DFT results

| crystal | symmetry | system | theory | remark | minimum distance from V to its nearest neighbors [angstrom] | largest V–ligand distance in the first coordination shell [angstrom] |
|---|---|---|---|---|---|---|
| 1T''-VTe₂ | C2/m, monoclinic | - | r2SCAN+D3(BJ) | - | 2.540 | 2.784 |
| monoclinic BaV₃O₈ (barium vanadium oxide) | C2/m, monoclinic | - | r2SCAN | - | 1.664 | 1.910 |
| orthorhombic VTe (vanadium telluride) | Cmcm, orthorhombic | -1% biaxial strain in the (001) plane | PBEsol | doubtful | 2.762 | 2.792 |
| monoclinic Bi₃SbV₄O₁₆ | P2, monoclinic | - | r2SCAN | - | 1.667 | 1.808 |